Calculated properties

rock-salt ZnO (space group No. 225), -1.5% uniaxial deformation along [111] / GGA-PBEsol (remark: doubtful) / harmonic mean of the directional hole effective masses 0.760 mₑ [measured: unstrained ZnO (wurtzite, P63mc): hole mass 0.59 m_e (single value)]
CrW$_2$Te$_4$Se$_2$ (space group No. 156), antiferromagnetic order between adjacent (10$\bar{1}$0) planes / BEEF-vdW (remark: doubtful: it includes the strain energy of another functional's geometry) / energy difference ΔE relative to the ferromagnetically initialised solution -111.9 meV per Cr atom
NbCuO$_3$ (space group No. 14), +2% biaxial strain parallel to (001), zero out-of-plane strain / HLE16 / absorption edge at α = 10 μm⁻¹ 1.530 eV / reflectivity at 589 nm 32.81 % / 589 nm refractive index 2.976 / optical constant k at λ = 589 nm 1.382 / 193 nm refractive index 1.367 / optical constant k at λ = 193 nm 0.956
NiCo$_3$Rh$_8$Mo$_4$ (space group No. 8) / GGA-PBEsol / shortest Mo–X distance (X in the first shell) 2.583 Å / largest Mo–ligand distance in the first coordination shell 2.741 Å
Al$_4$AsSb$_3$ (space group No. 160) / GGA-PBEsol / K$_0$ 57 GPa
CsAl5S8 (space group C2/m) / HSE06 hybrid DFT / calculated E$_{gap}$ 2.96 eV
CaTiGe2O7 (space group C2) / HSE06 hybrid DFT / average volume per atom 12.4 A^3/atom
In$_3$CuNiPdY$_3$ (space group No. 174) / AM05 / density of states N(E) averaged over approximately E$_F$ ± 0.2 eV 0.740 states/eV per atom
Co$_2$Ni$_3$ (space group No. 65) / HSE06 hybrid DFT / calculated E$_{gap}$ 0.00 eV
FeZnLiO$_3$ (space group No. 5) / HSE06 hybrid DFT / total magnetic moment per atom 0.00 Bohr magnetons per atom
Zn$_3$CdMg$_3$O$_7$ (space group No. 160) / GGA-PBEsol / calculated minimum direct band gap 0.590 eV
SnAlMn (space group No. 129), uudd state / HSE06 hybrid DFT / density of states N(E) averaged over approximately E$_F$ ± 0.4 eV 0.298 states/eV per atom / maximum site-projected spin moment 3.531 Bohr magnetons